A surface Co atom (bonded to 9 Co, and to F and Cl of the adsorbate; 0.2 Å above the adsorbate-free surface's top heavy atom) beside reacted ClF3 (split into Cl (on Co) and 3 × F (on Co)) on bare Co(0001) (coverage 1.19 per nm²) was studied in r²SCAN ΔSCF on r²SCAN+rVV10 geometries (remark: its lab check passed, but had no case like this; its calibration, in a metal, may not carry over; other products may be lower; about the mean of a spin-split line), where its core-level Co 2p3/2 binding energy (from the Fermi level, calibrated to one measured line) equals 778.29 eV. Within r²SCAN with a full core hole, an O atom (neighbours Ga at 1.81 Å (which has 4 O), Ga at 1.86 Å (4 O), In at 2.23 Å (6 O); 2.62 Å from the defect) at an O vacancy (charge +2; the missing O was bonded to 1 In, 1 Ga and 2 Zn; nearest metals Zn at 1.9 Å, Ga at 2.1 Å, Zn at 2.5 Å, In at 3.0 Å and Ga at 3.1 Å) in InGaZnO₄ in the amorphous phase (remark: such values missed their lab check; a learned potential made the glass) is found to have a shift of the onset of the O K-edge absorption (relative to the same atom without the defect) of 0.17 eV and a shift of the centroid of the O K-edge absorption (relative to the same atom without the defect) of 0.14 eV.